compound & system & method & remark & result \\
\hline
clean wurtzite ZnO(10-10) & surface O atom (bonded to 2 Zn, and to W of the adsorbate; level with the adsorbate-free surface's top heavy atom) beside the adsorbed product of the step WF5* → WF4* + F* (earlier: WF6 dissociates at its bond to F), θ = 0.75 nm⁻² & PBEsol ΔSCF on r2SCAN+rVV10 geometries & its lab check passed, but had no case like this; the product may have lower forms; less sure, as electrons probably drifted into a level that the hole pulls down & core-level O 1s binding energy (from the vacuum level of the adsorbate-free surface, calibrated to one measured line) 536.54 eV; core-level O 1s binding-energy shift (relative to the substrate's own line) 0.92 eV \\
clean (-111) face of HfO$_2$ in the monoclinic phase & surface O atom (bonded to 2 Hf, and to Si of the adsorbate; 0.1 Å above the adsorbate-free surface's top heavy atom) beside the adsorbed product of the step SiH(NMe2)3 → SiH(NMe2)2* + NMe2*, θ = 0.76 nm⁻² & r2SCAN ΔSCF on r2SCAN+rVV10 geometries & its lab check passed, but had no case like this; the product may have lower forms & core-level O 1s binding energy (from the vacuum level of the adsorbate-free surface, calibrated to one measured line) 536.64 eV; core-level O 1s binding-energy shift (relative to the substrate's own line) 1.16 eV; initial-state part of the O 1s shift (relative to the substrate's own line) 0.46 eV; final-state (screening) part of the O 1s shift (relative to the substrate's own line) 0.70 eV \\
α-cristobalite SiO$_2$(101) with 4.9 Q³ silanols/nm² & O atom (in a molecule with no bond to the surface; bonded to C and Ni; one of 4 alike) of intact adsorbed Ni(acac)2, θ = 0.61 nm⁻² & HSE06 ΔSCF on r2SCAN+rVV10 geometries & its lab check passed, but had no case like this & core-level O 1s binding energy (from the vacuum level of the adsorbate-free surface, calibrated to one measured line) 537.88 eV; core-level O 1s binding-energy shift (relative to the substrate's own line) -0.07 eV \\
bare TiO$_2$ anatase (101) surface & surface O atom (bonded to 2 Ti, and to Hf of the adsorbate; level with the adsorbate-free surface's top heavy atom; one of 2 alike) beside intact adsorbed HfCl4, θ = 0.86 nm⁻² & r2SCAN ΔSCF on r2SCAN+rVV10 geometries & its lab check passed, but had no case like this & core-level O 1s binding energy (from the vacuum level of the adsorbate-free surface, calibrated to one measured line) 535.78 eV; core-level O 1s binding-energy shift (relative to the substrate's own line) 0.20 eV; initial-state part of the O 1s shift (relative to the substrate's own line) -0.04 eV; final-state (screening) part of the O 1s shift (relative to the substrate's own line) 0.24 eV \\